Benchmark for BAM (MgAlB14)

### Density
| source | value | notes |
|---|---|---|
| DFT-r2SCAN | 2.73 g/cm³ | calculated |
| expt. | 2.64 g/cm³ | orthorhombic, polycrystal, water displacement |
| expt. | 2.6 g/cm³ | nominal composition, metal sites partly occupied |

### Shear modulus
| source | value | notes |
|---|---|---|
| DFT-r2SCAN | 200 GPa | calculated |
| expt. | 160 GPa | ultrasonic |

### Poisson's ratio
| source | value | notes |
|---|---|---|
| DFT-r2SCAN | 0.14 | calculated |
| expt. | 0.17 | ultrasonic |